According to DFT-PBEsol, trigonal Pb4Hg4S7Se [P3m1] has a formation energy of -0.23 eV/atom.